Calculated properties

Compound  System  Functional  Remark  Molecular adsorption energy (negative if bound) [eV]
methyl-terminated amorphous SiO2 with residual OH (2.8 Si-CH3 and 1.4 OH per nm²), a model of SiOCH  bis(ethylcyclopentadienyl)ruthenium adsorbed on a full inhibitor layer of butyltrihydroxysilane (bound by Si(nBu)(OH)3 → SiC4H11O3* + H*; 2.8 per nm²), 1.45 nm² periodic slab model  optB88-vdW//r2SCAN+rVV10  not checked against measurements; one patch of a glass that a learned potential made; the slab may have a lower form  -1.09
clean W(110)  tetrakis(dimethylamido)hafnium adsorbed on a full inhibitor layer of ethanol (bound by EtOH → C2H5O* + ½ H2; 6.7 per nm²), 1.48 nm² periodic slab model  optB88-vdW//r2SCAN+rVV10  not checked against measurements  -0.92
amorphous Ta2O5 surface bearing 4.7 OH groups per nm²  tricarbonyl(trimethylenemethane)ruthenium adsorbed on a full inhibitor layer of bis(dimethylamino)dimethylsilane (bound by SiMe2(NMe2)2 + H* → SiC4H12N* + C2H7N; 3.1 per nm²), less one molecule per cell,, 1.27 nm² periodic slab model  ωB97M-V//r2SCAN+rVV10  not checked against measurements; one patch of a glass that a learned potential made; the slab has a lower form  -0.56
clean Cu(111)  RuO4 adsorbed on a full inhibitor layer of butanoic acid (bound by nPrCOOH → C4H7O2* + ½ H2; 6.1 per nm²), 1.48 nm² periodic slab model  rev-vdW-DF2//r2SCAN+rVV10  not checked against measurements; it binds more strongly between the inhibitors; the adsorbed precursor is ionized, so this holds only at about one per cell  -0.55
W native oxide, modeled as a-WO3 with 4.1 OH/nm²  MoO2Cl2 adsorbed, 1.46 nm² periodic slab model  HSE06-D3(BJ)//r2SCAN+rVV10  not checked against measurements; one patch of a glass that a learned potential made  -0.87
clean Ru(0001)  RuO4 adsorbed on a full inhibitor layer of butylphosphonic acid (bound by BuPO3H2 → PC4H10O3* + ½ H2; 5.7 per nm²), less one molecule per cell,, 1.57 nm² periodic slab model  rev-vdW-DF2//r2SCAN+rVV10  not checked against measurements; it binds more strongly between the inhibitors; the adsorbed precursor is ionized, so this holds only at about one per cell; the reference layer relaxed to a lower form  -1.19
clean TiN(100) surface  MoCl5 adsorbed on a full inhibitor layer of benzotriazole (bound by benzotriazole → C6H4N3* + ½ H2; 5.0 per nm²), 1.78 nm² periodic slab model  r2SCAN+rVV10  not checked against measurements; its electronic state is in doubt; the adsorbed precursor is ionized, so this holds only at about one per cell  -1.25
a-Si3N4 slab terminated by NH2 (4.3 nm⁻²) and NH (4.3 nm⁻²)  bis(ethylcyclopentadienyl)ruthenium adsorbed on a full inhibitor layer of 2,2,6,6-tetramethyl-3,5-heptanedione (enol) (bound by Hthd + NH2* → C11H19O2* + NH3; 1.7 per nm²), less one molecule per cell,, 1.16 nm² periodic slab model  ωB97M-V//r2SCAN+rVV10  not checked against measurements; crowded by its periodic images; one patch of a glass that a learned potential made; the reference layer relaxed to a lower form; the slab has a lower form  -1.21
amorphous HfO2 surface bearing 6.7 OH groups per nm²  tetrakis(dimethylamido)zirconium adsorbed, 1.19 nm² periodic slab model  optB88-vdW//r2SCAN+rVV10  not checked against measurements; one patch of a glass that a learned potential made  -1.16
Cu2O(100) slab with 5.6 bridge-bonded OH per nm² (native Cu oxide model)  tricarbonyl(trimethylenemethane)ruthenium adsorbed on a full inhibitor layer of butylphosphonic acid (bound by BuPO3H2 + OH* → PC4H10O3* + H2O; 5.6 per nm²), 1.43 nm² periodic slab model  optB88-vdW//r2SCAN+rVV10  not checked against measurements  -0.49
amorphous Al2O3 surface bearing 7.2 OH groups per nm²  isopropoxodimethylaluminium adsorbed on a full inhibitor layer of acetylacetone (enol) (bound by Hacac + OH* → C5H7O2* + H2O; 3.6 per nm²), less one molecule per cell,, 1.11 nm² periodic slab model  optB88-vdW//r2SCAN+rVV10  not checked against measurements; a better pose may have been missed; one patch of a glass that a learned potential made; the slab has a lower form  -1.44
clean Mo(110)  MoCl5 adsorbed on a full inhibitor layer of CF3COOH (bound by CF3COOH → C2OF3* + O* + ½ H2; 3.9 per nm²), 1.54 nm² periodic slab model  r2SCAN+rVV10  not checked against measurements  -0.72
hydroxylated monoclinic ZrO2(-111) with 4.5 bridging OH nm⁻²  bis(ethylcyclopentadienyl)ruthenium adsorbed on a full inhibitor layer of bis(dimethylamino)dimethylsilane (bound by SiMe2(NMe2)2 + H* → SiC4H12N* + C2H7N; 2.3 per nm²), less one molecule per cell,, 1.33 nm² periodic slab model  r2SCAN+rVV10  not checked against measurements  -1.18
amorphous MoO3 with 4.1 OH per nm² (a model of molybdenum's native oxide)  MoO2Cl2 adsorbed on a full inhibitor layer of aniline (bound by aniline + OH* → C6H6N* + H2O; 2.7 per nm²), less one molecule per cell,, 1.46 nm² cell  r2SCAN+rVV10  not checked against measurements; a structure isn't fully relaxed; one patch of a glass that a learned potential made  -1.09
Si(100)-(2×1), with one H on each dimer atom, carrying the product of Si-H* + RuCpEt(CO)2 → Si-RuEt(CO)2* + CpH  H2 adsorbed, 1.18 nm² periodic slab model  HSE06-D3(BJ)//r2SCAN+rVV10  not checked against measurements; includes a rearrangement of the surface  -0.74
amorphous TiO2 surface bearing 4.1 OH groups per nm²  MoCl5 adsorbed on a full inhibitor layer of butanethiol (bound by BuSH + OH* → C4H9S* + H2O; 2.7 per nm²), less one molecule per cell,, 1.46 nm² periodic slab model  r2SCAN+rVV10  not checked against measurements; one patch of a glass that a learned potential made  -1.82
clean Pt(111)  MoCl5 adsorbed on a full inhibitor layer of acetic acid (bound by AcOH → C2H3O2* + ½ H2; 7.2 per nm²), less one molecule per cell,, 1.67 nm² periodic slab model  optB88-vdW//r2SCAN+rVV10  not checked against measurements; the adsorbed precursor is ionized, so this holds only at about one per cell  -1.46